formula; space group; system; method; remark; ¹⁷⁷Hf Fermi contact hyperfine interaction [MHz]; ¹⁷⁷Hf anisotropic hyperfine parameter b (A∥ = a + 2b) [MHz]
HfSiO4; I41/amd; P on Si's site next to Ti on Hf's site, charge -1, spin 1, about Cs symmetry, nucleus: Hf with 8 O at 2.12 to 2.31 Å, 3.6 Å from the atom with the most spin; DD-PBE0 on HSE06 geometries; "hardly checked against measurements for such a metal; the isotropic part lacks core polarization"; 2.20; 0.12
hafnium dioxide; Pca2_1; complex of a vacancy on the oxygen sublattice and lanthanum substituting for hafnium, charge 0, spin 1/2, on the O site with 3 Hf at a mean 2.10 Å, about C1 symmetry, nucleus: Hf with 7 O at 2.02 to 2.26 Å, 3.5 Å from the atom with the most spin; DD-PBE0 on HSE06 geometries; "hardly checked against measurements for such a metal; the electron may be partly the host's own; the orbital term is left out, and may be large; the isotropic part lacks core polarization"; 22.5; 0.75
ordered Hf0.5Zr0.5O2; Pc; manganese substituting for hafnium, polar orthorhombic phase, Hf and Zr in alternate (001) planes, charge +1, spin 2, about C1 symmetry, nucleus: Hf with 7 O at 2.02 to 2.35 Å, 3.32 Å from the atom with the most spin; DD-PBE0 on HSE06 geometries; "hardly checked against measurements for such a metal; a state with opposed spins is lower; the ground state is unsure; the isotropic part lacks core polarization"; 2.69; 0.27
alpha-quartz SiO2; P3221; Hf on Si's site next to Zr on Si's site, charge -1, spin 1/2, about C1 symmetry, nucleus: Hf with 4 O at 1.92 to 1.95 Å, part of the defect, 3.06 Å from the atom with the most spin; DD-PBE0 on HSE06 geometries; "hardly checked against measurements for such a metal; a lower, rearranged state exists; the isotropic part lacks core polarization"; 125; 14.5
w-aluminum nitride; -; complex of lithium substituting for aluminum and hafnium substituting for aluminum, charge 0, spin 1/2, about C1 symmetry, nucleus: Hf with 5 N at 1.97 to 2.81 Å, part of the defect, 4.45 Å from the atom with the most spin; DD-PBE0 on HSE06 geometries; the isotropic part lacks core polarization; -0.41; 0.38